First-principles data

DFT (PBEsol) predicts that the (110) surface of zinc-blende SiGe [F-43m] (3.9 Å film, hydrogen-capped) has a nucleus-to-nucleus film thickness excluding hydrogen atoms of 1.921 Å and a minimum interatomic distance excluding H atoms of 2.384 Å.